LDA on r²SCAN+rVV10 geometries predicts that a vacuum-separated Hf0.5Zr0.5O2 (001) slab containing 6 cation planes and constructed from the tetragonal structure (space group P42/nmc) (Miller indices referred to a 3.6 × 3.6 × 5.2 Å cell, alternating Hf and Zr planes, 1 H2O adsorbed per 26 Å² cell on each surface) (remark: not checked against measurements; the film left that phase as it relaxed, and what it became depends on the search) has a surface excess energy per unit area relative to the parent crystal and gaseous H2O at 0 K, averaged over both sides of 0.153 J/m^2 and an energy with respect to the bulk monoclinic (P21/c) phase and isolated H2O at 0 K of 125.4 meV per cation.

r²SCAN on r²SCAN+rVV10 geometries predicts that a free-standing HfO2 slab (parent phase: polar orthorhombic Pca21, orientation: (001), cation layers: 6) (polar axis along c, uptake of 1 HF per face per 26 Å² cell, face polarity as cut) (remark: not checked against measurements; the film left that phase as it relaxed, and what it became depends on the search) has a surface excess energy per unit area relative to the parent crystal and gaseous HF at 0 K, averaged over both sides of 0.248 J/m^2 and an energy with respect to the bulk monoclinic (P21/c) phase and isolated HF at 0 K of 129.3 meV per cation.

LDA on r²SCAN+rVV10 geometries predicts that a free-standing ZrO2 slab (parent phase: polar orthorhombic Pca21, orientation: (101), cation layers: 8) (polar axis along c, 3 HF adsorbed on each surface per 37 Å² cell) (remark: not checked against measurements; includes the effect of the field from its faces' net charge; it may have no barrier to the lower form; only metastable) has a surface excess energy per unit area relative to the parent crystal and gaseous HF at 0 K, averaged over both sides of -0.822 J/m^2, an energy with respect to the bulk monoclinic (P21/c) phase and isolated HF at 0 K of -197.6 meV per cation and an average adsorption energy E_ads per HF molecule, referenced to the clean slab (negative if favourable) of -2.194 eV.